First-principles data

Task: estimate the r²SCAN result for a B2CoW2(011) slab [Immm, No. 71] (outermost layer Co, subsurface WB and, on the other side, outermost layer WB, subsurface WB).
Answer: average surface energy 3.95 J m⁻² and isotropic part of the mean tensile surface stress 4.2 N/m

Task: estimate the r2SCAN+U result for the (100) surface of CoSb2O4 [P42/m] (ending in SbO2 (out of Sb2O2) over Sb, O, O, 2 Co, O, O, Sb, SbO2, Sb2O2 and O, from the bulk band edges).
Answer: electron affinity (EA) 4.08 eV

Task: estimate the r²SCAN result for the (001) surface of Y4In2O [I4/mmm] (ending in Y over In).
Answer: mean of the two principal surface stresses (tension positive) 0.8 N/m

Task: estimate the r²SCAN result for a Mg3O6W(11-20) slab [R-3, No. 148] (outermost layer O, subsurface 2 Mg and, on the other side, outermost layer O, subsurface Mg).
Answer: average surface energy 1.11 J m⁻², occupied surface-state energy relative to the VBM 0.74 eV, surface LUMO depth below the bulk conduction band minimum 0.12 eV and isotropic part of the mean tensile surface stress 0.4 N/m